{"formula": "Mo₂NbTi (110) surface", "sg": "Fm3̄m", "case": "4.5 Å film", "xc": "r2SCAN", "mean distance to the closest neighbouring atom [Å]": 2.609, "slab thickness between the outermost nuclei [Å]": 2.156, "shortest interatomic distance d_min [Å]": 2.608}